Calculated properties

cubic Cs2CaMnCl6 (#225) by r2SCAN+U+rVV10 => mean Bader basin volume (Cs) 36.7 Å³, mean Bader basin volume (Ca) 12.7 Å³, mean Bader basin volume (Mn) 11.1 Å³, mean Bader basin volume (Cl) 31.3 Å³
monoclinic Ag2As3Se6 (#12) by r²SCAN => mean Bader basin volume (Ag) 18.8 Å³, mean Bader basin volume (As) 17.2 Å³, mean Bader basin volume (Se) 26.3 Å³
Cu11Sb3 (Amm2) by r²SCAN => mean Bader basin volume (Cu) 12.3 Å³, mean Bader basin volume (Sb) 20.2 Å³
Ni3Pt13 (Amm2) by r²SCAN => mean Bader basin volume (Ni) 10.1 Å³, mean Bader basin volume (Pt) 15.7 Å³